Simulation summary

orthorhombic CuMnO4V (space group Cmcm, no. 63) / Boltzmann equation in r2SCAN+U+rVV10 / avg. phonon Γ/ω (r2SCAN+U+vdW, 300 K): 11.25 %